Simulation summary

mBEEF gives rhombohedral SrBi₂S₄ (space group No. 166) a hole effective mass (harmonic mean over directions) of 0.926 m0.

DFT-r2SCAN predicts that tetragonal AuZn₂Al (space group No. 119) (constrained to the CuZn₂Al lattice) has a density of electronic states g(E) within roughly 0.2 eV on either side of the Fermi level of 0.302 states/eV per atom, a mean magnitude of the group velocity on the Fermi surface of 9.830 10⁵ m/s, a Drude ħω_p (rms average over x, y and z) of 8.407 eV, an in-plane Drude plasma frequency of 8.535 eV, a c-axis Drude plasma frequency of 8.143 eV and an orientationally averaged ρλ figure of merit of 8.561 10⁻¹⁶ Ω m².

DFT-HSE06 predicts that orthorhombic Al₄PAs₃ (space group No. 25) (under uniaxial strain of -4.5% in the [001] direction) has a theoretical VBM–CBM gap of 1.7 eV.

DFT-r2SCAN gives tetragonal Fe₂Ni₃Pt (space group No. 123) a frequency of the lowest Γ-point optical mode (negative values denote imaginary frequencies) of 79.93 cm-1.

revTPSS gives hexagonal SrPt₃Si₂ (space group No. 191) (remark: doubtful) a density of electronic states g(E) within roughly 0.2 eV on either side of the Fermi level of 0.490 states/eV per atom.

EAM (force field) predicts that orthorhombic Pd₃Ag (space group No. 25) has an atomic volume of 15 Å^3/atom.

MS-B86bl predicts that tetragonal CsKSe (space group No. 129) has a hole effective mass (harmonic mean over directions) of 2.147 m0.

DFT-r2SCAN gives TaIr2Ni (space group P4/mmm) a theoretical VBM–CBM gap of 0.0 eV.

DFT (LDA) gives SrGeSSe (space group P4/mmm) (remark: without LO-TO splitting) a highest-frequency Γ mode without LO–TO splitting of 284 cm-1.

AM05 gives orthorhombic MgScInSi (space group No. 47) an atomic volume of 19 Å^3/atom.

BEEF-vdW gives trigonal InSiS₃ (space group No. 162) an effective mass of electrons of 0.25 m0.

DFT-HSE06 gives cubic IrLiIn₂ (space group No. 225) (constrained to the IrRhIn₂ lattice) a theoretical VBM–CBM gap of 0.0 eV.

DFT-r2SCAN predicts that cubic NbN (space group No. 221) has a frequency of the lowest Γ-point optical mode (negative values denote imaginary frequencies) of 166.6 cm-1.

DFT-PBEsol predicts that MnAl (space group P4/mmm) has a magnetization M of 0.9 μB per atom.

DFT-PBEsol predicts that tetragonal Zn₃SnTe₄ (space group No. 121) has a mass density of 5.422 g/cm3, an average nearest-neighbor distance of 2.691 Å, a unit cell dimension a of 6.348 Å, a lattice constant c of 12.54 Å and a mean distance between the zinc site and the 4 closest atoms of 2.653 Å.

AM05 gives cubic WMo (space group No. 227) (remark: doubtful) a mean magnitude of the group velocity on the Fermi surface of 4.909 10⁵ m/s.

DFT-r2SCAN gives B19 WIr (-2.25% biaxial (010) strain at constant perpendicular cell length) a frequency of the lowest Γ-point optical mode (negative values denote imaginary frequencies) of 105.5 cm-1.

DFT-HSE06 predicts that cubic LaCaAuAg (space group No. 216) has a C44 of 23.01 GPa, a ν_VRH of 0.320, a longitudinal wave velocity of the polycrystalline aggregate of 3.273 km/s, a polycrystalline shear wave velocity of 1.685 km/s and a Debye characteristic temperature from elastic data of 189.1 K.

N12 gives orthorhombic Ta₂NbCN₂ (space group No. 44) a density of electronic states g(E) within roughly 0.4 eV on either side of the Fermi level of 0.242 states/eV per atom.

SCAN predicts that tetragonal Zr₂InAl (space group No. 123) (-1% (100) biaxial strain) has a density of electronic states g(E) within roughly 0.2 eV on either side of the Fermi level of 0.615 states/eV per atom, a mean magnitude of the group velocity on the Fermi surface of 4.324 10⁵ m/s, an elastic strain energy of 3.146 meV/atom and a mean in-plane normal stress in the tension-positive convention of -2.146 GPa.

DFT-r2SCAN predicts that cubic ZrFeRhGa (space group No. 216) (+1.5% (001) biaxial strain) has a density of electronic states g(E) within roughly 0.2 eV on either side of the Fermi level of 0.104 states/eV per atom, an elastic strain energy of 6.847 meV/atom and a mean in-plane normal stress in the tension-positive convention of 4.952 GPa.

SevenNet-l3i5 (machine-learned potential) predicts that cubic PtPd₆Ag (space group No. 225) has an E_f of 0.0 eV atom⁻¹.

DFT-r2SCAN predicts that trigonal CsPbTlCl₆ (space group No. 149) has a direction-averaged optical dielectric constant of 2.842 and a mean long-wavelength refractive index of 1.686.

DFT-HSE06 gives ZrIrAuAl (space group F-43m) an E_f of -0.7 eV atom⁻¹.

DFT-r2SCAN predicts that LaZnGa3 (space group I4mm) has an atomic volume of 20 Å^3/atom.

DFT-HSE06 predicts that tetragonal Ti₂NbSi₂ (space group No. 127) (under uniaxial strain of +1.5% in the [110] direction) has a density of electronic states g(E) within roughly 0.2 eV on either side of the Fermi level of 0.338 states/eV per atom, an elastic strain energy of 3.083 meV/atom and a uniaxial tensile stress (negative in compression) of 4.353 GPa.

DFT-PBEsol gives orthorhombic Mg₂OS (space group No. 59) (external pressure of 4 GPa) an atomic volume of 13 Å^3/atom.

DFT-r2SCAN gives pyrite-type PtN₂ (+0.8% (001) biaxial strain) an atomic volume of 9 Å^3/atom.

DFT-HSE06 predicts that rhombohedral In₄NAs₂Sb (space group No. 160) has an atomic volume of 26 Å^3/atom.

DFT-r2SCAN predicts that cubic NbPtIn (space group No. 216) has a mass density of 11.02 g/cm3, an average nearest-neighbor distance of 2.702 Å, a unit cell dimension a of 6.239 Å and a mean distance between the indium site and the 4 closest atoms of 2.702 Å.

MACE-MPA-0 (machine-learned potential) predicts that trigonal LaGa₂Ge₂ (space group No. 164) has an E_f of -0.4 eV atom⁻¹.

DFT-PBEsol gives monoclinic VNbAs₂P₂ (space group No. 8) a bulk elastic modulus of 149 GPa.